HSE06 gives the (001) facet of Mg4Co [C2/c] (3.9 Å slab) (remark: doubtful) an E_vac − EF of 3.36 eV.

HSE06 gives a neutral In vacancy (site 3 of 4) in MgIn9Ga2 [P4/mmm] (24-atom supercell) a density of states N(E) averaged over approximately EF ± 0.4 eV of 0.412 states/eV per atom.